gas-phase reaction Al(CH3CH(CH3)O)(CH3)2 + Si(NH2)4 → Al(CH3CH(CH3)O)(CH3)(NH2) + Si(CH3)(NH2)3, second reactant: a molecular model of an amino group; surface modeled: silicon nitride by r2SCAN-D4//ωB97X-D3(BJ) (remark: not checked against measurements; the pair has a much lower bound form, so the molecule may stay on the site instead) → enthalpy change from reactants to products at 298 K -20.8 kJ/mol
TiN(111), with a full layer of O in the places of the next N, and H on one O in three, reaction OH* + AcOH → OAc* + H2O (AcOH = acetic acid), 0.93 nm² cell, gas at 10 Pa by transition-state theory on optB88-vdW//r2SCAN+rVV10 (remark: r2SCAN+rVV10 missed its lab check on sticking probabilities; a lower path may exist; the saddle may be that of another motion) → log10 of the net rate per site in s⁻¹ at 150 °C, ignoring competing reactions -20.2, log10 of the net rate per site in s⁻¹ at 250 °C, ignoring competing reactions -16.5, log10 of the net rate per site in s⁻¹ at 350 °C, ignoring competing reactions -14.0, log10 of the net rate per site in s⁻¹ at 450 °C, ignoring competing reactions -12.1